{"formula": "PdNiSi2", "sg": "Pmn21, no. 31", "case": "(010) facet, 16.0 Å film", "xc": "AM05", "work function Φ [eV]": 4.62}